First-principles data

RbTlO (space group C2/m) was studied in r2SCAN+rVV10, where its m_e* (DOS) equals 0.65 mₑ, its effective density of states for electrons at T = 300 K equals 1.3e+19 cm^-3, its ΔE to next CB equals 1.32 eV, its effective mass of a hole (m*_h) equals 1.7 mₑ, its m_dh* equals 3.5 mₑ and its valence band effective density of states N_v at 300 K equals 1.6e+20 cm^-3.

C7H10NO5P (space group P-1) was studied in r2SCAN+rVV10, where its m_e* (DOS) equals 3.2 mₑ, its effective density of states for electrons at T = 300 K equals 1.4e+20 cm^-3, its ΔE to next CB equals 0.16 eV, its effective mass of a hole (m*_h) equals 3.1 mₑ, its m_dh* equals 4.8 mₑ and its valence band effective density of states N_v at 300 K equals 2.6e+20 cm^-3.

Within r2SCAN+rVV10, In2GeS (space group I-42d) is found to have a m_e* (DOS) of 0.042 mₑ, an effective density of states for electrons at T = 300 K of 2.2e+17 cm^-3, a ΔE to next CB of 1.53 eV, an effective mass of a hole (m*_h) of 0.98 mₑ, a m_dh* of 3.6 mₑ and a valence band effective density of states N_v at 300 K of 1.7e+20 cm^-3.

Within r2SCAN, Ag4ZrS4 (space group I-42m) is found to have a m_e* (DOS) of 0.49 mₑ, an effective density of states for electrons at T = 300 K of 8.7e+18 cm^-3, a ΔE to next CB of 1.15 eV, an effective mass of a hole (m*_h) of 1.9 mₑ, a m_dh* of 4.9 mₑ and a valence band effective density of states N_v at 300 K of 2.7e+20 cm^-3.

Within r2SCAN, Yb5Ru2O12 (space group C2/m) is found to have a m_e* (DOS) of 20 mₑ, an effective density of states for electrons at T = 300 K of 2.2e+21 cm^-3, an energy separation to the next conduction band of the same spin of 0.00 eV, an absolute energy difference between the majority- and minority-spin conduction band edges of 0.32 eV, an effective mass of a hole (m*_h) of 3.5 mₑ and a m_dh* of 6.8 mₑ.

Within r2SCAN, Ba3PaF10 (space group Cmcm) is found to have a m_e* (DOS) of 21 mₑ, an effective density of states for electrons at T = 300 K of 2.3e+21 cm^-3, an energy separation to the next conduction band of the same spin of 0.00 eV, an absolute energy difference between the majority- and minority-spin conduction band edges of 0.62 eV, a m_dh* of 25 mₑ and a valence band effective density of states N_v at 300 K of 3.2e+21 cm^-3.

CsTlSnSe2 (space group C2/m) was studied in r2SCAN+rVV10, where its m_e* (DOS) equals 0.47 mₑ, its effective density of states for electrons at T = 300 K equals 8e+18 cm^-3, its ΔE to next CB equals 1.14 eV, its effective mass of a hole (m*_h) equals 1.3 mₑ, its m_dh* equals 3.0 mₑ and its valence band effective density of states N_v at 300 K equals 1.3e+20 cm^-3.

Within r2SCAN+rVV10, BaAu2SnSe4 (space group C2221) is found to have a m_e* (DOS) of 0.55 mₑ, an effective density of states for electrons at T = 300 K of 1e+19 cm^-3, a ΔE to next CB of 0.42 eV, an effective mass of a hole (m*_h) of 0.46 mₑ, a m_dh* of 0.48 mₑ and a valence band effective density of states N_v at 300 K of 8.4e+18 cm^-3.

Within r2SCAN+U, MgTiMo(PO4)3 (space group R3c) is found to have a m_e* (DOS) of 23 mₑ, an effective density of states for electrons at T = 300 K of 2.8e+21 cm^-3, an energy separation to the next conduction band of the same spin of 0.00 eV, an absolute energy difference between the majority- and minority-spin conduction band edges of 0.05 eV, an effective mass of a hole (m*_h) of 6.8 mₑ and a m_dh* of 7.0 mₑ.

ErWO4Cl (space group C2/m) was studied in r2SCAN, where its m_e* (DOS) equals 1.4 mₑ, its effective density of states for electrons at T = 300 K equals 4.1e+19 cm^-3, its ΔE to next CB equals 0.44 eV, its effective mass of a hole (m*_h) equals 1.7 mₑ, its m_dh* equals 9.4 mₑ and its valence band effective density of states N_v at 300 K equals 7.3e+20 cm^-3.

CrAsTe (space group P213) was studied in r2SCAN, where its m_e* (DOS) equals 2.5 mₑ, its effective density of states for electrons at T = 300 K equals 9.9e+19 cm^-3, its energy separation to the next conduction band of the same spin equals 0.00 eV, its absolute energy difference between the majority- and minority-spin conduction band edges equals 0.49 eV, its effective mass of a hole (m*_h) equals 0.35 mₑ and its m_dh* equals 1.2 mₑ.

RaMn(AsO4)2 (space group C2/m) was studied in r2SCAN+U, where its m_e* (DOS) equals 16 mₑ, its effective density of states for electrons at T = 300 K equals 1.6e+21 cm^-3, its energy separation to the next conduction band of the same spin equals 0.02 eV, its effective mass of a hole (m*_h) equals 6.4 mₑ, its m_dh* equals 10 mₑ and its valence band effective density of states N_v at 300 K equals 8.2e+20 cm^-3.

RbCoIrCl6 (space group C2) was studied in r2SCAN+U+rVV10, where its m_e* (DOS) equals 23 mₑ, its effective density of states for electrons at T = 300 K equals 2.8e+21 cm^-3, its energy separation to the next conduction band of the same spin equals 0.28 eV, its absolute energy difference between the majority- and minority-spin conduction band edges equals 0.30 eV, its effective mass of a hole (m*_h) equals 6.3 mₑ and its m_dh* equals 5.7 mₑ.

RbAg2BrCl2 (space group P21/m) was studied in r2SCAN+rVV10, where its m_e* (DOS) equals 0.49 mₑ, its effective density of states for electrons at T = 300 K equals 8.6e+18 cm^-3, its ΔE to next CB equals 2.60 eV, its effective mass of a hole (m*_h) equals 5.7 mₑ, its m_dh* equals 11 mₑ and its valence band effective density of states N_v at 300 K equals 8.9e+20 cm^-3.

Tl3Pb2US6 (space group C2/m) was studied in r2SCAN+rVV10, where its m_e* (DOS) equals 8.1 mₑ, its effective density of states for electrons at T = 300 K equals 5.8e+20 cm^-3, its energy separation to the next conduction band of the same spin equals 0.00 eV, its m_dh* equals 24 mₑ, its valence band effective density of states N_v at 300 K equals 2.9e+21 cm^-3 and its valence-band separation E_v1 − E_v2 within the VBM spin channel equals 0.25 eV.

Sr2CuF7 (space group C2/c) was studied in r2SCAN, where its m_e* (DOS) equals 7.6 mₑ, its effective density of states for electrons at T = 300 K equals 5.2e+20 cm^-3, its ΔE to next CB equals 0.01 eV, its effective mass of a hole (m*_h) equals 39 mₑ, its m_dh* equals 24 mₑ and its valence band effective density of states N_v at 300 K equals 3e+21 cm^-3.